Simulation summary

Formula	Symmetry	Case	Method	Remark	Net moment [μB/atom]	experiment
orthorhombic FeB (iron monoboride)	Cmcm	biaxial ε∥ = -1.2%, (001) plane	DFT-HSE06	-	1.28	unstrained FeB (FeB type, Pnma): saturation moment per atom = 0.56 μB (bulk magnetic measurements)
TiCo2Pt	P4/mmm	-0.75% biaxial strain in the (001) plane	r²SCAN+rVV10	doubtful	0.46	-
rhombohedral RbCrF6	R-3	-	DFT-HSE06	-	0.12	-
Mn2FeZn	F-43m	-	DFT (LDA)	-	1.55	-
tetragonal BaVNiAs2	I-4m2	same cell size and shape as BaVNiP2	DFT-HSE06	-	0.23	-
monoclinic Sr3Mg2CoO6	C2	-	DFT-PBEsol	-	0.25	-
tetragonal Mg2YFe2	I4/mmm	-	r²SCAN+rVV10	-	0.82	-
Fe2Sb2O7	C2/m	on the lattice of Fe2As2O7	rMS-RPBEl	-	0.75	-
cubic Ti3AuN	Pm-3m	-	DFT-HSE06	doubtful: the cells may be in different spin or electronic states, so their differences needn't come from the stated change	0.11	-
BaRhCoP2	I-4m2	on the lattice of BaRhCoAs2	TASK	-	0.23	-
cubic Ba2LaFeO6	Fm-3m	-	AM05	not the ground state	0.30	-
Mo3Mn3Ir3Si2Ge	Imm2	-	r²SCAN+rVV10	doubtful	0.52	-
cubic CoMn	Pm-3m	-	DFT-r2SCAN	-	2.02	-
FeGeF6	R-3	-	r²SCAN+rVV10	-	0.50	-
cubic VIr	Pm-3m	-	DFT (LDA)	-	0.49	-
CuC4N2H4Cl2	C2/m	at 3 GPa	r²SCAN+D3(BJ)	-	0.08	-